Calculated properties

r2SCAN with HSE06 band edges gives Hf2Si on CdSe(0001) (remark: this method failed its lab check) an electron barrier of -0.57 eV and a hole barrier of 1.98 eV.
r2SCAN+rVV10 with HSE06 band edges predicts that CuPd(110) on HfO2(001) (tetragonal zirconia structure) has an electron barrier of 2.07 eV.
r2SCAN with HSE06 band edges gives the interface between IrGe and Ge (110) an electron barrier of 0.70 eV and a hole barrier of -0.04 eV.
r2SCAN+rVV10 with HSE06 band edges predicts that I4/mmm In(101) on Fm-3m CaS(100) (remark: this method failed a lab check: a barrier's change between two metals on one substrate) has an electron barrier of 1.09 eV and a hole barrier of 2.30 eV.